Within r2SCAN, diffusion of Au along the Σ11 (113)[1-10] symmetric tilt GB in fcc Ir (remark: this method missed its lab check) is found to have a ΔE for moving the solute from its most stable bulk Ir site to the segregation site (negative = downhill) of -0.43 eV.